Computed values

| Formula | Symmetry | System | Method | Remark | Result |
|---|---|---|---|---|---|
| hexagonal NbCu2 | #191 | P = 12 GPa | PET-OMAD-S (machine-learned potential) | - | volume 12 Å³ per atom |
| PdAl2 | Fm-3m | +2.4% biaxial strain in the (001) plane | r2SCAN meta-GGA | - | volume 17 Å³ per atom |
| trigonal PdNi2InSb | #156 | - | HSE12 | - | bulk modulus 136 GPa |
| tetragonal FeGa2Te4 | #111 | - | DFT (PBEsol) | not the ground state; without LO-TO splitting | highest zone-center phonon frequency 229 cm⁻¹ |
| Ga4AlN5 | I-4 | - | DFT-LDA | - | volume 11 Å³ per atom |
| orthorhombic TiMoPtNi | #47 | - | HSE06 hybrid DFT | - | density of states within about 0.2 eV of the Fermi level 0.407 states/eV per atom; mean Fermi velocity 5.575 10⁵ m/s |
| SbPTeSe2 | Cm | - | r2SCAN+D3(BJ) | - | mean distance from P to its 5 nearest neighbours 2.791 Å |
| orthorhombic Ba2Ag2SO3 | #69 | - | MACE-MPA-0 (machine-learned potential) | doubtful: the cell and its end members may not have kept one structure | energy of mixing from BaAgO2 and BaAgS2 in the P4/mmm structure 53.70 meV/atom |